First-principles data

Within HSE06 on r2SCAN geometries, an O atom (of a hydroxyl; neighbours Zn at 2.08 Å (which has 4 O), Ga at 2.13 Å (5 O), In at 2.18 Å (5 O); H at 0.974 Å; 0.97 Å from the defect) at interstitial H (charge +1; as a hydroxyl; nearest metals Zn at 2.5 Å, Ga at 2.5 Å, In at 2.6 Å, In at 3.4 Å and In at 3.4 Å) in InGaZnO$_{4}$ in the amorphous state (remark: such values missed their lab check; a learned potential made the glass) is found to have a ¹⁷O QCC (C_Q) of -5.79 MHz and an EFG asymmetry parameter η of 0.53.
Within HSE06-D3//r2SCAN+rVV10, NH$_{3}$ on F-terminated Si(111), all top-layer Si dangling bonds capped by F (coverage 0.87 × 10¹⁴ cm⁻², molecular state) (remark: not checked against measurements; an idealized termination) is found to have an adsorption energy (negative if bound) of -0.35 eV.
Within a mean-field microkinetic model on optB88-vdW//rev-vdW-DF2 (worse than guessing on published processes), thermal ALD of TiSi2 on Si-terminated C54-TiSi2(111) from TiCpCl3, then SiH3N(CH3)2 (doses: 10 Pa for 2 s then 100 Pa for 10 s, with 5 s purges) (remark: this model missed its lab check; the model has no sink for the precursor's carbon, so any that stays limits growth; saturation is unsure, as dense layers rebuild the surface; no growth of TiSi2, with solid SiC favoured; that may be false, as this functional puts deposition too far uphill; not yet steady) is found to have a net per-cycle Si growth at 400 °C of 0.0061 atoms/nm² and a net per-cycle Ti growth at 400 °C of 0.00 atoms/nm².
The reaction O-[C4H12NSi]* + Ru(EtCp)2 → O-Ru(EtCp)* + [C4H12NSi]EtCp* (Ru(EtCp)2 = bis(ethylcyclopentadienyl)ruthenium) at a full inhibitor layer of bis(dimethylamino)dimethylsilane (bound by SiMe2(NMe2)2 + H* → SiC4H12N* + C2H7N; 2.0 per nm²), less one molecule per cell, on amorphous TiO2 with 4.1 OH per nm² (1.46 nm² cell) was studied in optB88-vdW//r2SCAN+rVV10 (remark: not checked against measurements; one patch of a glass that a learned potential made), where its ΔE$_{rxn}$ (separated reactants → adsorbed products) equals 1.51 eV.
the gas-phase dissociative ionization e⁻ + GaMe3(C2H4) → GaMe3 + C2H4⁺ + 2 e⁻ was studied in B2GP-PLYP-D3(BJ)//ωB97X-D3(BJ) (remark: not checked against measurements), where its minimum energy thermochemically required for the reaction at 0 K equals 10.51 eV.
Within optB88-vdW//rev-vdW-DF2, the reaction CH3CH(CH2)OH* → CH3C(CH2)OH* + H* on Mo(110) (remark: the same calculation in rev-vdW-DF2 missed its lab check) is found to have an activation energy from the adsorbed reactant of 0.37 eV.
SiMe3(OMe) adsorbed on TiN(111), with a full layer of O in the places of the next N, and H on one O in three (coverage 1.08 × 10¹⁴ cm⁻², molecular state) was studied in vdW-DF2 (remark: not checked against measurements; an idealized termination), where its adsorption energy (negative if bound) equals -0.80 eV.
Sn-alloyed polar Pca2₁ HfO$_{2}$ with Sn on 6.25% of cation sites ((111) thin film under 0% biaxial strain, one quasirandom Hf$_{30}$Sn$_{2}$O$_{64}$ supercell) was studied in DFT-PBEsol (remark: not checked against measurements), where its ε$_{r}$^S (static, mean) equals 22.2, its film k value (static, out-of-plane, fixed strain) equals 21.9, its mean optical dielectric constant equals 5.14, its ε$_{11}$^S (static, a = long axis) equals 19.6, its low-frequency dielectric constant along [010], clamped cell equals 24.2 and its κ along the polar axis c (static, fixed strain) equals 22.7.
The reaction SiH3CH3(g) → SiH2CH3* + H* (dissociative adsorption; SiH2CH3 goes to the Ge rest atom and H to the Ge adatom) at an adatom and the nearest rest atom (bare Ge and bare Ge) on 2×2 adatom structure of clean Ge(111) (surface cell area 1.66 nm²) was studied in RPBE//r2SCAN+rVV10 (remark: r2SCAN+rVV10 missed its lab check on barriers; a lower path may exist), where its ΔE‡ (from the adsorbed state) equals 0.99 eV, its E$_{TS}$ relative to separated reactants equals 1.14 eV, its activation energy for the back reaction equals 1.32 eV and its max(E$_{j}$ − E$_{i}$) over all states i and later states j of the reaction path equals 1.14 eV.
The reaction Ga-O + H2O → Ga-OH + H-O of one molecule with one Ga-O bond in amorphous Ga2O3 (mean over 3 typical bonds) was studied in rev-vdW-DF2 on r2SCAN+rVV10 geometries (remark: the same calculation in r2SCAN+rVV10 missed its lab check on reaction energies; a learned potential made the glass; the search is unsure in glasses with a metal; many such bonds gave no path; at some sites the attacked bond doesn't fully break), where its E(product) − E(empty glass) − E(free molecule) equals -0.08 eV.
Within harmonic transition-state theory on r2SCAN+rVV10//rev-vdW-DF2, the reaction Ru(EtCp)(dmpd)* → Ru(CH3C(CH)CHC(CH2)CH3)(EtCp)* + H* on Ru(10-15) (dmpd: 2,4-dimethylpentadienyl) (remark: the same calculation in rev-vdW-DF2 missed its lab check on barriers) is found to have a base-10 logarithm of the forward reaction rate constant in s⁻¹ at 200 °C of 10.2, a base-10 logarithm of the forward reaction rate constant in s⁻¹ at 300 °C of 10.7, a base-10 logarithm of the forward reaction rate constant in s⁻¹ at 400 °C of 11.1, a lg(k$_{rev}$/s⁻¹) at 300 °C, site-normalised, unit coverages of -4.4 and a log10 of the reactive uptake coefficient per gas-surface collision at T = 300 °C of 0.0.
The O self-interstitial in cubic Y$_{2}$O$_{3}$ (charge state +1, total spin 1/2, approximate point group C1) was studied in PBEsol on HSE06 geometries, where its net unpaired spin on all oxygen atoms combined equals 1.01 electrons and its net unpaired spin on all yttrium atoms combined equals -0.01 electrons.
Within DD-r2SCAN, a Rh interstitial in 4H-SiC (space group P6$_{3}$mc, No. 186) (spin-polarized, total moment 0 μB at charge state +3 and 1 μB at charge state +2) is found to have a (+2/+3) CTL above the VBM of 0.71 eV and a (+2/+3) CTL below the CBM of 2.79 eV.
Within scalar-relativistic CCSD(T), the S–Y pair (neutral atoms, isolated) (lowest unrestricted SCF solution located) (remark: less sure, as one determinant describes the pair poorly; unlike r2SCAN's) is found to have a N↑ − N↓ at 1.2 Å separation of 1.
Within ωB97M-V//r2SCAN+rVV10, an inhibitor layer of (dimethylamino)dimethyl(3,3,3-trifluoropropyl)silane (bound by SiMe2(C2H4CF3)(NMe2) + H* → SiC5H10F3* + C2H7N) on methylated a-SiO$_{2}$ representing SiOCH, with surface densities of 2.8 nm⁻² for Si-CH$_{3}$ and 1.4 nm⁻² for OH (1.45 nm² surface unit cell) (remark: r2SCAN+rVV10 missed its lab check on layers' densities and losses; another form might fill its gaps; one patch of a glass that a learned potential made; the slab may have a lower form) is found to have a saturation coverage θ$_{sat}$ (filled until no sites remain or further molecules gain over 0.5 eV less than the first) of 0.7 molecules per nm².
Within PBEsol on HSE06 geometries, the complex formed by Hf-site Al and O-site N in monoclinic HfO$_{2}$ (charge +3, spin 1/2, on the O site with 3 Hf at a mean 2.08 Å, about C1 symmetry, nucleus: N with 2 O at 1.30 to 1.35 Å, 1 Al at 1.92 Å and 1 Hf at 2.84 Å, part of the defect and with the most spin) is found to have an isotropic ¹⁴N hfcc of 24.2 MHz, a ¹⁴N anisotropic hyperfine constant b (A∥ = a + 2b) of 29.8 MHz, a ¹⁴N nuclear quadrupole coupling constant of 4.71 MHz and a spin-up minus spin-down electron count in the atom's Voronoi cell of 0.507 electrons.
An O atom (bonded to 3 In and 1 Ga; 3.76 Å from the defect) at interstitial H (charge -1; as a hydroxyl; nearest metals Ga at 2.6 Å, In at 2.6 Å, Ga at 2.6 Å, In at 2.7 Å and Ga at 3.1 Å) in In-Ga-Zn oxide (amorphous, 2:2:1 metal atomic ratio) was studied in DFT-r2SCAN (remark: not checked against measurements; a learned potential made the glass; it may ionize in a larger cell; metals trap two of the electrons, and in HSE06 such forms are almost never as stable as charge +1; without the cell's charged background, about 0.2 eV higher per unit of positive charge; with the core hole its sign may differ), where its initial-state O 1s core-level binding energy shift relative to the O average in the defect-free film equals 0.21 eV and its change in the atom's initial-state O 1s binding energy on introducing the defect equals -0.05 eV.
Within DFT-HSE06, the complex formed by a F interstitial and a F interstitial in GaN (charge -1, spin 1/2, about Cs symmetry, nucleus: N with 3 Ga at 1.90 to 1.96 Å, with the most spin) is found to have an isotropic ¹⁴N hfcc of 32.3 MHz, a ¹⁴N anisotropic hyperfine constant b (A∥ = a + 2b) of 39.8 MHz, a ¹⁴N nuclear quadrupole coupling constant of 3.98 MHz, an EFG asymmetry parameter η of 0.09, a spin-up minus spin-down electron count in the atom's Voronoi cell of 0.808 electrons and a PAW-sphere s spin population of the atom of 0.022 electrons.
the aqueous [Si(C$_{2}$H$_{3}$O$_{2}$)(OH)$_{4}$]⁻ ion (trigonal bipyramidal, singlet, ligand bound by 1 carboxyl O; ligand, in any protonation state: acetate) was studied in ωB97M-V/SMD//B3LYP-D4 with no outer waters, where its E$_{HOMO}$ equals -10.100 eV, its lowest virtual orbital energy ε$_{L}$ (possibly a diffuse state) equals 0.798 eV, its continuum-model energy of solvation equals -272.5 kJ mol⁻¹ and its electric dipole moment μ (centre-of-mass origin) equals 2.28 D.
a slab model of the monoclinic ZrO$_{2}$ (110) surface (P21/c, free-standing, 8 cation layers) (each surface carrying 3 added HF per 39 Å²) was studied in r2SCAN+rVV10 (remark: not checked against measurements), where its mean QTAIM charge of the cations in cation plane 1 from the surface (top and bottom averaged) equals 2.72 e, its mean QTAIM charge of the cations in cation plane 2 from the surface (top and bottom averaged) equals 2.69 e, its mean QTAIM charge of the cations in cation plane 3 from the surface (top and bottom averaged) equals 2.68 e and its mean QTAIM charge of the cations in cation plane 4 from the surface (top and bottom averaged) equals 2.68 e.
Within transition-state theory on rev-vdW-DF2//r2SCAN+rVV10 (no better than guessing on published processes), the initial uptake of tricarbonyl(2,3-dimethylbutadiene)ruthenium after the inhibitor 3-hexyne (100 Pa; a full layer wherever it stays) on bare Cu(111) against SiOCH (modelled by methylated amorphous SiO$_{2}$ with 2.8 Si-CH$_{3}$ and 1.4 OH per nm²) (at 10 Pa precursor) (remark: this method missed its lab check on sticking probabilities; first steps on ideal surfaces, not a film's selectivity; one patch of a glass that a learned potential made; the limits are for a further step that takes 1 s or no time; the slab may have a lower form; this approach missed its lab check on selectivity; uptake on Cu(111) may be too low; uptake on SiOCH may be too low) is found to have a lower bound on the base-10 logarithm of the uptake rate on Cu(111) relative to SiOCH at 250 °C of -13.0 and an upper bound on log10 of the uptake-rate ratio, Cu(111) to SiOCH, at 250 °C of -6.9.
a single interstitial In atom in a-SiO$_{2}$ (charge q = +1, E$_{F}$ − E$_{VBM}$ = E$_{g}$/2, mean of the per-cell minimum-energy sites) was studied in HSE06 on r2SCAN geometries (remark: not checked against measurements; a learned potential made the glass), where its insertion energy relative to an isolated In atom equals -2.03 eV.
one As-for-Si substitution 6.1 Å deep in CoSi$_{2}$(111) with Si termination was studied in RPBE on rescaled rev-vdW-DF2 geometries (remark: the same calculation in rev-vdW-DF2 missed its lab check on pure metals; the thin clean slab is slightly more stable with its upper planes slid), where its substitution energy of As for Si (As referenced to gas-phase AsH$_{3}$ minus 3/2 H$_{2}$, Si to solid Si) equals 0.44 eV.
wurtzite-structure Al$_{0.75}$Sc$_{0.25}$N with 16.7% of its cation sites occupied by Ga ((0001) film, 0% biaxial strain, Al$_{28}$Sc$_{12}$Ga$_{8}$N$_{48}$ SQS cell, homogeneous polarization switching via the h-BN-like structure) was studied in DFT-r2SCAN, where its half the switched polarization along c equals 119.3 μC cm⁻².
monoclinic (P21/c) Hf0.5Zr0.5O2 with La on 6.25% of the cation sites and compensating vacancies on 1.56% of the O sites (clamped to the polar phase's (111) plane at +1% biaxial strain, in its own lowest orientation, one quasi-random Hf15Zr15La2O63 cell) was studied in r2SCAN+rVV10, where its cell volume per cation equals 33.75 Å3 and its mean of the two in-plane normal stresses (positive in tension) equals -4.6 GPa.
A surface Zr atom (bonded to 6 N; 2.3 Å below the surface's top heavy atom; one of 13 alike) of bare ZrN(100) surface was studied in RPBE ΔSCF on r2SCAN+rVV10 geometries (remark: its lab check passed, but had no case like this; its calibration, in a metal, may not carry over), where its Zr 3d5/2 core-level binding energy (CLBE, Fermi-level reference, aligned to one measured peak) equals 179.51 eV.
Within HSE06 ΔSCF on r2SCAN+rVV10 geometries, a C atom (in C6H18HfN3; bonded to 3 H and N; one of 2 alike) of the adsorbed product of the step N-Hf(NEtMe)3* + NH3 → N-Hf(NH2)(NEtMe)2* + HNEtMe (earlier: Hf(NEtMe)4 binds at N-H and loses NEtMe as HNEtMe) on β-Si$_{3}$N$_{4}$(0001) surface with 6.0 NH$_{2}$ and 6.0 NH groups per nm² (coverage 0.67 × 10¹⁴ cm⁻²) (remark: not checked against measurements; the product may have lower forms) is found to have an E$_{B}$(C 1s) − E$_{B}$(C 1s of C bonded to 3 H and one N in gaseous TEMAH) of -1.57 eV.
Within r2SCAN with HSE06 band edges, Cu-site As in cuprite Cu$_{2}$O (remark: spin-orbit coupling matters here, and is left out; a charge may not be stable) is found to have a (0/+1) CTL above the VBM of 0.89 eV, a (0/+1) CTL below the CBM of 1.14 eV, a (−1/0) CTL above the VBM of 1.04 eV, a (−1/0) CTL below the CBM of 0.99 eV, a (−2/−1) CTL above the VBM of 1.95 eV and a (−2/−1) CTL below the CBM of 0.08 eV.
Within r2SCAN+rVV10, the reaction Si-O + NH3 → Si-NH2 + H-O of one molecule with one Si-O bond in organosilicate glass (SiCOH) with one methyl group to each Si (modelled as Si22C22O33H66) (at one 1.62 Å bond picked as typical, with the attacked Si bonded to 3 O and 1 C, and the leaving O to 2 Si at an angle of 150° to the bond, at the transition state) (remark: the glass is a bond-switching model) is found to have an imaginary frequency ω$_{i}$ of the unstable mode in an otherwise rigid glass of 223 cm^-1, a distance between the attacked Si and the leaving O of 2.24 Å, a distance of the molecule's nitrogen atom from the attacked silicon atom of 1.87 Å, an interatomic distance between the reacting molecule's N and the migrating H of 1.10 Å and a distance between the leaving O and the transferred H of 1.49 Å.
wurtzite-structure AlN with 33.3% of its cation sites occupied by Lu ((0001) thin film under +1% biaxial strain, one quasirandom Al$_{32}$Lu$_{16}$N$_{48}$ supercell) was studied in DFT-r2SCAN (remark: the same calculation in r2SCAN+rVV10 missed its lab check), where its high-frequency relative permittivity ε$_{∞}$ perpendicular to c equals 5.00 and its high-frequency dielectric constant parallel to the c axis equals 5.18.
Within r2SCAN ΔSCF on r2SCAN+rVV10 geometries, an N atom (bonded to 3 H, and to Al of the surface) of intact adsorbed NH3 on F-terminated amorphous Al$_{2}$O$_{3}$ (7.2 F nm⁻²) (coverage 0.90 × 10¹⁴ cm⁻²) (remark: not checked against measurements; one small patch, and a learned potential made the glass; the surface is metastable, as it has a lower form; a bond of the surface opens) is found to have a N 1s chemical shift referenced to the nitrogen atom bonded to 3 H in the free NH$_{3}$ molecule of 2.33 eV, a N 1s initial-state shift vs. N bound to 3 H in NH$_{3}$(g) of 3.47 eV and a final-state contribution to the N 1s core-level shift relative to N bonded to 3 H in gas-phase NH$_{3}$ of -1.14 eV.
B-site Cr in zinc-blende BP (space group F-43m, No. 216) was studied in DD-RSH-CAM (remark: this method missed its lab check on levels), where its ZPL energy for electron capture by the +1 charge state equals 1.26 eV.